{"compound": "α-cristobalite SiO2(101) with 4.9 single silanols per nm²", "system": "band of the scissor of CH2 bonded to two C (one mode per cell) at the reacting site before the step O-Ru(EtCp)* + N2H4 → O-Ru(NHNH2)* + EtCpH (earlier: Ru(EtCp)(dmpd) binds at O-H and loses dmpd as Hdmpd; dmpd = 2,4-dimethylpentadienyl), 1.6 nm² cell", "method": "r2SCAN+rVV10", "remark": "such values missed their lab check in r2SCAN+rVV10", "harmonic wavenumber [cm-1]": 1462}